Simulation summary

Formula & Symmetry & Case & Method & Remark & Result \\
\hline
Al$_3$Sc(111) slab with Al/Sc termination carrying adsorbed Al(N(CH$_3$)$_2$)Br$_2$ & - & - & rev-vdW-DF2 & this method missed its lab check & adsorbate binding energy (negative = attractive) -2.08 eV; formation energy E$_f$ with respect to solid aluminum and gaseous HBr, CH$_4$, NH$_3$ and H$_2$ -2.60 eV \\
TiSi & #62 & randomly placed Ti vacancies, 3.1 per 100 lattice sites, or 6% of the Ti sites & r²SCAN on PBEsol geometries & - & DOS at E$_F$ 0.45 states/(eV atom) \\
otherwise H-covered Si(110) & - & reaction Ge2H6(g) → GeH3* + GeH3* (dissociative adsorption) at two bonded surface atoms (bare Ge and bare Ge), 1.25 nm² cell & rev-vdW-DF2//r²SCAN+rVV10 & r2SCAN+rVV10 missed its lab check on barriers; other bonds change too; the product isn't quite the equation's & backward reaction barrier 0.73 eV \\
individual Co adatom on Co(0001) with a 25% monolayer coverage of S & - & - & transition-state theory on r²SCAN+rVV10 with RPBE's prefactor & not checked against measurements; the added element's arrangement is assumed & hopping rate per path in the easiest direction at 25 °C 110000 s⁻¹; hopping rate per path in the easiest direction at 100 °C 3.9e+06 s⁻¹; hopping rate per path in the easiest direction at 250 °C 2.4e+08 s⁻¹; hopping rate per path in the easiest direction at 400 °C 2.3e+09 s⁻¹ \\
WF6 adsorbed on fluorinated wurtzite ZnO(10-10), with 11.9 F per nm² & - & coverage 0.75 per nm², intact & HSE06-D3//r²SCAN+rVV10 & not checked against measurements; the surface is metastable, as it has a lower form; at best metastable, as a reacted form is lower in r2SCAN+rVV10; a bond of the surface opens & electronic adsorption energy ΔE$_{ads}$, exothermic negative -0.53 eV \\
non-polar orthorhombic HfO$_2$ (space group Pbcn) doped with 6.25 cat.% Al and charge-balanced by oxygen vacancies on 1.56% of oxygen sites & - & clamped to the polar phase's (001) plane at -3% biaxial strain, in its own lowest orientation, one quasi-random Hf30Al2O63 cell & LDA & not checked against measurements & energy difference from the polar Pca2_1 film, E − E$_{film}$(Pca2_1) 39.1 meV per formula unit \\
amorphous indium gallium zinc oxide with an atomic ratio of In:Ga:Zn = 1:1:2 & - & O atom (bonded to 3 In and 1 Zn; 3.33 Å from the defect) at interstitial H (charge -1; as H on metal; nearest metals Zn at 1.7 Å, Zn at 1.7 Å, Ga at 2.5 Å, Zn at 3.0 Å and Ga at 3.2 Å) & HSE06 on r²SCAN geometries & such values missed their lab check; a learned potential made the glass; usually not the lowest form at this charge & ¹⁷O quadrupole coupling constant (C_Q) -2.81 MHz \\
PtSi & #62 & randomly placed Pt vacancies, 12.0 per 100 lattice sites, or 24% of the Pt sites & LDA on PBEsol geometries & the perfect host distorts too; a cell changed shape, which a film might not allow & DOS at E$_F$ 0.26 states/(eV atom) \\
HfN & #225 & platinum diffusion via vacancies, on N's site, paired with a vacancy of N & r²SCAN & not checked against measurements & binding energy of the solute–vacancy pair (positive values mean binding) 0.07 eV \\
bare W(110) & - & surface W atom (bonded to 10 W, and to Xe of the adsorbate; level with the adsorbate-free surface's top heavy atom) beside reacted XeF2 (split into Xe (on W) and 2 × F (on W)), coverage 0.88 per nm² & r²SCAN ΔSCF on r²SCAN+rVV10 geometries & its lab check passed, but had no case like this; other products may be lower & W 4f7/2 BE (vs. E$_F$, one-point calibration to experiment) 31.12 eV; W 4f7/2 binding energy shift relative to the substrate peak -0.28 eV; W 4f7/2 core-level shift excluding final-state screening, relative to the same line of the substrate -0.09 eV; final-state contribution to the W 4f7/2 core-level shift relative to the substrate peak -0.19 eV \\
the reaction BH2OH* → BH2* + OH* on Mo(111) & - & - & r²SCAN+rVV10//rev-vdW-DF2 & not checked against measurements & Δ$_r$E for separately adsorbed species -0.54 eV \\
free-standing (010) slab of polar orthorhombic (Pca21) HfO$_2$ with 6 cation layers & - & polar axis c, with 3 H2O taken up on each face per 26 Å² cell & one-shot HSE06 on r²SCAN+rVV10 orbitals and geometries & not checked against measurements & energy measured from the monoclinic (P21/c) bulk and a reservoir of free H$_2$O at 0 K -19.2 meV per cation; bulk energy difference ΔE, parent phase minus monoclinic (P21/c) phase 71.9 meV per cation \\
free-standing (001) slab of polar orthorhombic (Pca21) Hf$_{0.5}$Zr$_{0.5}$O$_2$ with 6 cation layers & - & polar axis c, Hf and Zr in alternate planes, with 1 HF taken up on each face per 26 Å² cell, faces named by its polarization as cut & r²SCAN+rVV10 & not checked against measurements; the film left that phase as it relaxed, and what it became depends on the search & avg. OH–cation bond length (CN 2, negative polar face) 2.10 Å; avg. Bader partial charge of OH (bound to 2 cations, negative polar surface) -0.64 e \\
V_O with H and F added, near the amorphous Al$_2$O$_3$/amorphous InGaZnO$_4$ interface & - & 0.7 Å into the amorphous InGaZnO4 from interface 2 & HSE06 & one site in one model; this method missed its lab check & isotropic HFCC (17O) of the atom with the largest spin population, charge state +1 -61.6 MHz \\
dissociative attachment process e + MoO(OH) → O + Mo(OH)⁻ in the gas phase & - & - & B2GP-PLYP-D3(BJ)//ωB97X-D3(BJ) & not checked against measurements & thermodynamic energy threshold E$_{thr}$ at 0 K 6.20 eV \\
ε-NiIn & #191 & (10-10) top surface, current along [0001], single crystal with fully diffuse surfaces & r²SCAN + a Boltzmann size-effect model & not checked against measurements; its bulk resistivity comes from a calculation that missed its lab check & thin-film resistivity at 295 K and 5 nm thickness 7.28 μΩ cm; thin-film resistivity at 295 K and 10 nm thickness 5.48 μΩ cm; thin-film resistivity at 295 K and 20 nm thickness 4.48 μΩ cm \\
dissociative attachment process e + C$_2$F$_2$ → F + C$_2$F⁻ in the gas phase & - & parent molecule: difluoroacetylene & CCSD(T)//ωB97X-D3(BJ) & not checked against measurements & thermodynamic energy threshold E$_{thr}$ at 0 K 2.10 eV \\
the gas-phase dissociative ionization e⁻ + Mo(NH2) → Mo⁺ + NH2 + 2 e⁻ & - & - & ωB97M-V//ωB97X-D3(BJ) & not checked against measurements; a structure keeps a stray imaginary mode & thermodynamic energy threshold E$_{thr}$ at 0 K 9.67 eV \\
Mg-Ta codoped zincblende GaN with 33.3% and 16.7% of the cations replaced, respectively & - & stress-free, one quasi-random Ga24Mg16Ta8N48 cell & r²SCAN+rVV10 & - & effective coordination number of N 3.8; d$_{mean}$(N), bond length 1.982 Å \\
InGaZnO$_4$ & #10 & tin–zinc complex ($\mathrm{Sn_{Ga}}$–$\mathrm{Zn_{Ga}}$), with its cations ordered, in its lowest form at each charge & HSEsol & the supercell may bias an open shell's anisotropy; not checked against measurements & strain derivative of the defect formation energy, dE_f/dε, for biaxial tension in the (001) plane, q = +1, E$_F$ at the VBM -47 meV/%; strain sensitivity of the charged-state formation energy at the VBM, q = +1, uniaxial tensile stress along [100], signed per unit tensile strain -9 meV/% \\
gaseous ZnMeI & - & name: iodo(methyl)zinc & PBE0-D3(BJ)//ωB97X-D3(BJ) & - & IE_v 9.45 eV \\
indium gallium oxide (amorphous, 1 In per 1 Ga) & - & O atom (bonded to 1 In and 2 Ga at 1.82 to 2.14 Å), defect-free, quenched sample 4 & HSE06 on r²SCAN geometries & such values missed their lab check; a learned potential made the glass & ¹⁷O quadrupole coupling constant (C_Q) 6.66 MHz \\
Mo$_3$Al & #223 & stoichiometric crystal & RPBE + transition-state theory with r²SCAN vibrations & the same calculation in r2SCAN missed its lab check on diffusion in compounds; a lower path may exist & local Arrhenius slope at 300 °C, as an activation energy, of the net-transport (not tracer) diffusivity of Mo 4.38 eV; log₁₀(D / cm² s⁻¹) for net Mo transport at 100 °C (non-tracer) -60.0; log₁₀(D / cm² s⁻¹) for net Mo transport at 300 °C (non-tracer) -39.3; log₁₀(D / cm² s⁻¹) for net Mo transport at 400 °C (non-tracer) -33.6 \\
alpha-quartz SiO$_2$ & - & zirconium-on-silicon substitution, charge -1, spin 1/2, about C2 symmetry, nucleus: Zr with 4 O at 2.00 to 2.02 Å, part of the defect and with the most spin & DD-PBE0 on HSE06 geometries & a lower, rearranged state exists & site spin magnetisation (Voronoi-cell integration) 0.678 electrons \\